Simulation summary

| Compound | Space group | Theory | Remark | Hole mass (harmonic mean over directions) [m_e] |
|---|---|---|---|---|
| RhBa4AsBrCl | P2/m, No. 10 | PBEsol | doubtful | 0.974 |
| Cs2MgBrClI2 | Immm | r2SCAN+D4 | doubtful | 1.219 |